PET-OMAD-S (machine-learned potential) predicts that monoclinic ordered Hf$_{0.5}$Zr$_{0.5}$O$_2$ (P2$_1$) (under biaxial strain of +1.2% in the (001) plane) has an energy relative to the unstrained structure of 4.143 meV per atom and an average of the two in-plane principal stresses (tension taken as positive) of 5.081 GPa.
EAM (force field) predicts that CoAl4 (I4/m) (+1.6% uniaxial strain along [001]) has an energy relative to the unstrained structure of 1.091 meV per atom and a uniaxial normal stress (compression negative) of 1.413 GPa.
PET-OMat-S (machine-learned potential) gives orthorhombic Mn$_2$CoNi (Pmmm) ((001)-plane biaxial strain: -1.5%, cell clamped out of plane) an energy relative to the unstrained structure of 9.468 meV per atom and an average of the two in-plane principal stresses (tension taken as positive) of -10.25 GPa.
r2SCAN predicts that monoclinic IrPt$_7$Si$_8$ (Pm) (under biaxial strain of +3% in the (100) plane) (remark: doubtful) has an energy relative to the unstrained structure of 27.13 meV per atom.
MACE-MPA-0 (machine-learned potential) predicts that t-HfO$_2$ (under biaxial strain of -1% in the (110) plane) has an energy relative to the unstrained structure of 2.884 meV per atom and an average of the two in-plane principal stresses (tension taken as positive) of -4.229 GPa.
PET-MAD-S 1.6 (machine-learned potential) predicts that orthorhombic AuBiNb$_2$O$_6$ (Pmm2) (under biaxial strain of -3% in the (100) plane) has an energy relative to the unstrained structure of 10.96 meV per atom and an average of the two in-plane principal stresses (tension taken as positive) of -4.560 GPa.
MACE-MPA-0 (machine-learned potential) predicts that a 2D slab of Sb$_6$STe$_8$ (strained +0.8% along both in-plane axes) has an energy relative to the unstrained structure of 0.803 meV per atom and an avg. in-plane σ$_{2D}$ (tension > 0) of 0.490 N/m.
PET-OMat-S (machine-learned potential) predicts that rhombohedral Li$_2$TaNbS$_6$ (R3) (under biaxial strain of +2% in the (0001) plane) has an energy relative to the unstrained structure of 4.463 meV per atom and an average of the two in-plane principal stresses (tension taken as positive) of 1.831 GPa.
PBEsol gives rhombohedral ordered HgS$_{0.6}$Se$_{0.4}$ (R3m) (under biaxial strain of +1% in the (0001) plane) an energy relative to the unstrained structure of 1.449 meV per atom and an average of the two in-plane principal stresses (tension taken as positive) of 0.898 GPa.
PET-MAD-S 1.6 (machine-learned potential) predicts that monoclinic ordered AlW$_{0.5}$Mo$_{0.5}$ (C2/m) ((001)-plane biaxial strain: +2%, cell clamped out of plane) has an energy relative to the unstrained structure of 16.87 meV per atom and an average of the two in-plane principal stresses (tension taken as positive) of 8.506 GPa.
CHGNet 0.3.0 (machine-learned potential) predicts that trigonal BaZnO$_2$ (P3$_1$21) (under biaxial strain of +0.75% in the (0001) plane) has an energy relative to the unstrained structure of 0.614 meV per atom and an average of the two in-plane principal stresses (tension taken as positive) of 0.757 GPa.
PBE gives trigonal Pb$_2$GeSe$_3$ (P$\bar{3}$m1) ((10$\bar{1}$0)-plane biaxial strain: +1%, cell clamped out of plane) an energy relative to the unstrained structure of 2.044 meV per atom and an average of the two in-plane principal stresses (tension taken as positive) of 1.153 GPa.
PBE gives half-Heusler ScPdSb (F$\bar{4}$3m) (under biaxial strain of +2.25% in the (110) plane) an energy relative to the unstrained structure of 11.27 meV per atom and an average of the two in-plane principal stresses (tension taken as positive) of 3.592 GPa.
PBEsol predicts that monoclinic ordered Ga$_{0.75}$Al$_{0.25}$As (Cm) (under biaxial strain of -1% in the (001) plane) has an energy relative to the unstrained structure of 1.896 meV per atom and an average of the two in-plane principal stresses (tension taken as positive) of -1.353 GPa.
PET-MAD-S 1.6 (machine-learned potential) gives monoclinic ordered Ga$_{0.75}$Al$_{0.25}$N (Pm) ((001)-plane biaxial strain: -2.25%, cell clamped out of plane) an energy relative to the unstrained structure of 17.23 meV per atom and an average of the two in-plane principal stresses (tension taken as positive) of -11.50 GPa.
PET-OMat-S (machine-learned potential) predicts that ZnAl2S4 (Fd-3m) (+1.6% uniaxial strain along [110], other dimensions held) has an energy relative to the unstrained structure of 2.197 meV per atom and a uniaxial normal stress (compression negative) of 2.387 GPa.
PBE gives rhombohedral ordered Hf$_{0.6}$Zr$_{0.4}$N (R$\bar{3}$m) ((0001)-plane biaxial strain: -1.5%, cell clamped out of plane) (remark: doubtful) an energy relative to the unstrained structure of 10.66 meV per atom.
PBE+D3(BJ) predicts that rhombohedral ordered Ge$_{0.5}$Si$_{0.5}$N (R3m) (under biaxial strain of -1% in the (0001) plane) has an energy relative to the unstrained structure of 3.739 meV per atom and an average of the two in-plane principal stresses (tension taken as positive) of -4.450 GPa.
PET-OMat-S (machine-learned potential) predicts that rock-salt NbC (Fm$\bar{3}$m) (under biaxial strain of -1.6% in the (001) plane) has an energy relative to the unstrained structure of 12.59 meV per atom and an average of the two in-plane principal stresses (tension taken as positive) of -11.59 GPa.
PET-OMAD-S (machine-learned potential) gives C14 YOs$_2$ (P6$_3$/mmc) (under biaxial strain of -1.5% in the (0001) plane) an energy relative to the unstrained structure of 6.878 meV per atom and an average of the two in-plane principal stresses (tension taken as positive) of -4.448 GPa.
GFN1-xTB (tight binding) gives monoclinic ordered Ge$_{0.8125}$Si$_{0.1875}$ (Cm) (uniaxial [010] strain of -1.5%) an energy relative to the unstrained structure of 1.711 meV per atom and a uniaxial normal stress (compression negative) of -1.540 GPa.
PBE predicts that rhombohedral ZnTiCO (R3m) (under biaxial strain of +1.5% in the (10$\bar{1}$0) plane) has an energy relative to the unstrained structure of 1.897 meV per atom and an average of the two in-plane principal stresses (tension taken as positive) of 1.640 GPa.
rev-vdW-DF2 gives monoclinic Ge$_2$Sb$_2$Te$_5$ (Cm) (under biaxial strain of +1% in the (001) plane) (remark: doubtful) an energy relative to the unstrained structure of 1.716 meV per atom.
Tersoff (force field) predicts that trigonal ordered Ge$_{0.75}$Si$_{0.25}$ (P3m1) (under biaxial strain of -0.75% in the (0001) plane) has an energy relative to the unstrained structure of 1.510 meV per atom and an average of the two in-plane principal stresses (tension taken as positive) of -1.484 GPa.